Simulation summary

When ordered W$_{0.625}$Mo$_{0.375}$ in P4/mmm is calculated with SevenNet-l3i5 (machine-learned potential), the cell volume per atom is 16.1 Å^3/atom. When Sr$_{2}$TeSeV$_{4}$O$_{16}$ in C2/m (at 4.5 GPa) is calculated with HSE06, the calculated E$_{gap}$ is 2.15 eV.